HSE06 predicts that monoclinic SnNp2Rb2Se6 (space group C2/m) has a calculated least direct gap of 1.40 eV.
r²SCAN+U gives Bi2NiRhO6 (space group P21/c) a site moments (Ni) of 1.65 μB and a site moments (Rh) of -0.29 μB.